hybrid DFT (HSE06) run on ZrVF6 (space group No. 225) finished: calculated band gap = 3.33 eV
DFT (r2SCAN) run on La3Zn22 (space group I41/amd) finished: calculated band gap = 0.00 eV
r²SCAN+rVV10 run on Cs3Pb2CeS6 (space group No. 12) finished: calculated band gap = 0.00 eV
hybrid DFT (HSE06) run on Ca3Ga4O9 (space group Cmm2) finished: calculated band gap = 4.43 eV
hybrid DFT (HSE06) run on Cs2AgI5 (space group No. 69) finished: calculated band gap = 1.75 eV
DFT (r2SCAN) run on Zr3Ir2PtAl3 (space group No. 189) finished: calculated band gap = 0.00 eV
hybrid DFT (HSE06) run on CaSc(BO3)2 (space group R-3) finished: calculated band gap = 0.00 eV
hybrid DFT (HSE06) run on Na2AmO2(BO3) (space group No. 63) finished: calculated band gap = 2.54 eV
hybrid DFT (HSE06) run on C14H8O3 (space group No. 18) finished: calculated band gap = 3.87 eV
DFT (r2SCAN) run on K2LiZn3F12 (space group No. 166) finished: calculated band gap = 0.00 eV
DFT (r2SCAN) run on Ca3Pd3Tl2Pb (space group No. 38) finished: calculated band gap = 0.00 eV
hybrid DFT (HSE06) run on C7H8O2S (space group No. 14) finished: calculated band gap = 5.20 eV
r²SCAN+rVV10 run on C6N2Se2S2Cl2 (space group P21/c) finished: calculated band gap = 0.73 eV
hybrid DFT (HSE06) run on Mg2C (space group Fm-3m) finished: calculated band gap = 1.40 eV
r²SCAN+rVV10 run on CsLiThBr6 (space group P-31c) finished: calculated band gap = 4.54 eV
DFT (r2SCAN) run on Ta5Al4 (space group P63/mcm) finished: calculated band gap = 0.00 eV
hybrid DFT (HSE06) run on Cs2KCoCl6 (space group No. 71) finished: calculated band gap = 2.28 eV
r²SCAN+rVV10 run on Cs2RhBr2Cl4 (space group I4/mmm) finished: calculated band gap = 0.00 eV
hybrid DFT (HSE06) run on Pr2(HPO3)3·H2O (space group No. 14) (remark: 4f levels left out) finished: calculated band gap = 7.43 eV
r²SCAN+U run on V2F7 (space group C2/c) finished: calculated band gap = 1.41 eV
hybrid DFT (HSE06) run on V2Cl3F (space group No. 12) finished: calculated band gap = 4.24 eV
hybrid DFT (HSE06) run on Rh2CuIn (space group No. 123) finished: calculated band gap = 0.00 eV
hybrid DFT (HSE06) run on cubic SRO (space group No. 221) finished: calculated band gap = 0.00 eV; vs experimental value: SrRuO3 (phase not stated): band gap = 0 eV (metallic, no gap)
hybrid DFT (HSE06) run on Na3BiMg2O6 (space group C2/m) finished: calculated band gap = 3.57 eV